Calculations on ordered In0.5Ga0.5Se0.5Te0.5 (R3m) (-2.4% biaxial strain in the (0001) plane) with HSE06@PBE yield a calculated lowest direct bandgap of 1.437 eV.
With GGA-PBEsol, we obtain for Hf2ZrTiO8 (Cm) (+3% uniaxial strain along [001], other dimensions held) an average electron effective mass of 1.07 m_e.
Calculations on FeZnTe2 (P-4m2) with r2SCAN+rVV10 yield a maximum local spin moment of 3.095 μ_B.
Calculations on CdSn3O4 (P4mm) (on the lattice of MgSn3O4) with GGA-PBEsol yield a calculated lowest direct bandgap of 1.132 eV.
Calculations on SbAlPAs (Pmm2) with GGA-PBE (remark: doubtful) yield a mean Fermi velocity ⟨v_F⟩ of 6.239 10⁵ m/s.
Calculations on chalcopyrite AgAlTe2 with HSE yield a calculated lowest direct bandgap of 1.994 eV. As measured, AgAlTe2 (I-42d) has a band gap of 2.27 eV (chalcopyrite, direct).
With GGA-PBEsol, we obtain for NbGaP (P-62m) a cell volume per atom of 15.4 Å³/atom.
Calculations on Cd3SSeTe (Cm) (Cm order with 57% unlike pairs) with GGA-PBE yield a cell volume per atom of 30.5 Å³/atom.
With GGA-PBEsol, we obtain for pyrite-type CdSe2 (Pa-3) a hole effective mass (harmonic mean over directions) of 0.372 m_e.
Calculations on LiMg7 (P-6m2) (+1% biaxial strain in the (0001) plane, other dimensions held) with AM05 yield a density of electronic states g(E) within roughly 0.2 eV on either side of the Fermi level of 0.387 states/eV per atom, a ΔE vs. the undeformed cell of 1.164 meV/atom and a mean biaxial stress (tension positive) of 0.872 GPa.
With GGA-PBEsol, we obtain for ordered Mg0.25Zn0.75Se (R3m) a theoretical density of 4.773 g cm⁻³, a mean nearest-neighbour distance of 2.454 Å, a lattice constant a of 4.034 Å, a unit cell dimension c of 39.73 Å and a ⟨d⟩ from the Se site to its 4 NNs of 2.475 Å.
Calculations on PbGeSSe (P4/mmm) with SevenNet-l3i5 (machine-learned potential) yield a single-crystal elastic constant C44 of 17.72 GPa, a Hill-averaged Poisson ratio of 0.271, a longitudinal sound speed in the polycrystalline material of 3.893 km s⁻¹, an isotropic aggregate V_S of 2.182 km s⁻¹ and a Debye temperature from elastic constants of 245.8 K.